DFT results

An In atom (bonded to 6 O; to 5 O without the defect; 2.74 Å from the defect) at interstitial H (charge +1; as a hydroxyl; nearest metals In at 2.7 Å, Zn at 2.8 Å, In at 2.8 Å, In at 3.1 Å and In at 3.1 Å) in melt-quenched amorphous InGaZnO4 (quench rate 270 K/ps) was studied in HSE06 on r2SCAN geometries (remark: such values missed their lab check, which had only other elements; a learned potential made the glass; includes a lasting rearrangement of the glass), where its C_Q (e²qQ/h) of ¹¹⁵In equals 258 MHz.